First-principles data

r²SCAN+U run on smithsonite (zinc carbonate) (space group No. 167) finished: mass density = 4.46 g/cm^3, E_hull (compound itself excluded from the hull) = -101 meV atom⁻¹; vs measured: density 4.35 g/cm³ (smithsonite, approximate value, gem material)
DFT (r2SCAN) run on NiPtAs (space group P-62m) finished: mass density = 12.94 g/cm^3, E_hull (compound itself excluded from the hull) = 205 meV atom⁻¹, energy of cohesion = 4.54 eV per atom, DOS at the Fermi level = 0.71 per eV per atom
r²SCAN+rVV10 run on TiPN3 (space group C2/c) finished: mass density = 4.11 g/cm^3, E_hull (compound itself excluded from the hull) = 67 meV atom⁻¹, energy of cohesion = 5.66 eV per atom
r²SCAN+D4 run on trigonal Bi11Sb (space group No. 156) finished: mass density = 9.44 g/cm^3, E_hull (compound itself excluded from the hull) = 2 meV atom⁻¹, DOS at the Fermi level = 0.09 per eV per atom
DFT (r2SCAN) run on monoclinic Mg5Ni3Sb (space group No. 3), non-spin-polarized finished: mass density = 4.61 g/cm^3, energy of cohesion = 2.98 eV per atom, DOS at the Fermi level = 0.381 per eV per atom
DFT (r2SCAN) run on orthorhombic Ba3Pb5 (space group No. 63) finished: mass density = 8.04 g/cm^3, E_hull (compound itself excluded from the hull) = 5 meV atom⁻¹, energy of cohesion = 3.20 eV per atom, DOS at the Fermi level = 0.52 per eV per atom; vs measured: density 8.39 g/cm³ (Pu3Pd5 type, X-ray diffraction)
DFT (r2SCAN) run on orthorhombic ScMn9Si6 (space group No. 38) finished: mass density = 5.62 g/cm^3, E_hull (compound itself excluded from the hull) = 31 meV atom⁻¹, energy of cohesion = 4.23 eV per atom, DOS at the Fermi level = 0.56 per eV per atom
DFT (r2SCAN) run on orthorhombic MnNiP (space group No. 62) finished: mass density = 6.72 g/cm^3, E_hull (compound itself excluded from the hull) = -60 meV atom⁻¹, energy of cohesion = 4.40 eV per atom, DOS at the Fermi level = 0.42 per eV per atom